Formula & Case & Method & Remark & Result \\
\hline
MoCl5 on clean InP(110) & adsorbed without dissociation, 0.68/nm² & HSE06-D3//r2SCAN+rVV10 & the same calculation in r2SCAN+rVV10 missed its lab check; partly dissociated, with a bond stretched by over 18% & E_ads (negative for stable adsorption) -2.91 eV \\
multilayer MoS2 with 4 layers arranged as AbA–BcB–CaC–AcA & site letters run upward through the stack, cations lowercase and anions uppercase & LDA & not checked against measurements & a (constrained to the monolayer lattice constant aML) 3.120 Å; electrostatic potential step Δφ across the slab (vacuum above minus below) -167.1 mV; out-of-plane 2D polarization (positive upward) -1.480 pC/m \\